Simulation summary

ScAcTeO₆ (#149) was studied in HISS, where its electron band mass equals 0.51 m₀.

In4GaPAs4 (Cm) was studied in DFT-r2SCAN, where its electron band mass equals 0.03 m₀.

GaIrTiCa (#216) was studied in DFT-r2SCAN (remark: doubtful), where its electron band mass equals 0.96 m₀.

A sheet of ordered HfS₁.₇₅Se₀.₂₅ (#8) (2 layers) was studied in HSE06+D3(BJ) (remark: doubtful), where its electron band mass equals 0.43 m₀.

SnCdAt₄ (#11) was studied in DFT (LDA), where its electron band mass equals 0.23 m₀.

Ti₄Mg₃CaO₁₂ (#6) was studied in DFT-PBEsol (remark: doubtful), where its electron band mass equals 1.09 m₀.

A sheet of Bi₂Sb₄S₃Te₆ (#8) (2 layers) was studied in rVV10, where its electron band mass equals 0.12 m₀.

Within rVV10, a sheet of SbTeCl (#156) (1 layer) is found to have an electron band mass of 0.15 m₀.